DFT results

formula & symmetry & case & theory & remark & result \\
\hline
RhSi & Pnma, #62 & Cl at a vacancy trap on the Rh sublattice, Cl coordination: 4 Si + 1 Rh, vacancy E_f included, Cl ref.: HCl with H₂ evolved, Rh ref.: pure element & RPBE on rescaled r²SCAN geometries & not checked against measurements & heat of solution without zero-point correction 5.15 eV; impurity solution energy after r2SCAN zero-point correction 5.15 eV \\
amorphous In-Ga-Zn oxide (In:Ga:Zn = 4:1:1) & - & defect-free & LAK ΔSCF on r²SCAN geometries & such values missed their lab check; a learned potential made the glass & change in the mean O 1s − In 3d binding-energy difference relative to crystalline In₂O₃, highest of 7 quenched samples 0.14 eV; sample-to-sample variation (1σ) of the shift in the average O 1s minus In 3d binding-energy separation for 7 quenched samples 0.07 eV; shift of the mean BE(O 1s) − BE(Zn 2p) versus crystalline ZnO, averaged over 7 quenched samples -0.51 eV; change in the average core-level binding-energy difference O 1s minus Zn 2p from crystalline ZnO, minimum among 7 quenched samples -0.70 eV; change in the mean O 1s − Zn 2p binding-energy difference relative to crystalline ZnO, highest of 7 quenched samples -0.42 eV; sample-to-sample variation (1σ) of the shift in the average O 1s minus Zn 2p binding-energy separation for 7 quenched samples 0.09 eV \\
amorphous 1:4:1 indium-gallium-zinc oxide & - & In atom (with a share of the trapped electrons; neighbours O at 2.07, 2.19, 2.24 and 2.32 Å; nearest metal Ga at 2.61 Å; 3.93 Å from the defect) at interstitial H (charge -1; as a hydroxyl; nearest metals Ga at 2.3 Å, Ga at 2.4 Å, Ga at 2.6 Å, Ga at 2.7 Å and Ga at 2.8 Å) & r²SCAN ΔSCF & not checked against measurements; a learned potential made the glass; metals trap two of the electrons, and in HSE06 such forms are almost never as stable as charge +1; includes a lasting rearrangement of the glass; without the cell's charged background, about 0.2 eV higher per unit of positive charge & core-electron binding energy shift ΔCEBE of In 3d from the In mean in the defect-free film -0.58 eV \\
ordered Hf₀.₅Zr₀.₅O₂ & Pc, #7 & Ti(Hf)–Ga(Hf) pair, polar orthorhombic phase, Hf and Zr in alternate (001) planes, charge 0, spin 1/2, about C1 symmetry, nucleus: Zr with 7 O at 2.03 to 2.29 Å, 3.53 Å from the atom with the most spin & r²SCAN on HSE06 geometries & hardly checked against measurements for such a metal; a lower, rearranged state exists; the isotropic part is numerically unsure by about 3 MHz; the isotropic part lacks core polarization; in a test radical the isotropic part was over 25% off the all-electron value & isotropic ⁹¹Zr HFCC 4.83 MHz \\